Computed values

When the reactant-side complex (gas-phase protolysis, Al(C2H5)(CH3O)2 + CH3OH → Al(CH3O)3 + C2H6) (multiplicity: singlet) is calculated with r2SCAN-D4//ωB97X-D3(BJ) (remark: not checked against measurements), the enthalpy relative to the separated reactants at 298 K is -91.7 kJ/mol.
When the reactant-side complex in the gas-phase protolytic ligand exchange IrCl(CO)3 + (CH3)2NNH2 → Ir(CH3N(CH3)NH)(CO)3 + HCl (multiplicity: singlet) is calculated with ωB97M-V//ωB97X-D3(BJ) (remark: not checked against measurements), the enthalpy relative to the separated reactants at 298 K is -37.8 kJ/mol.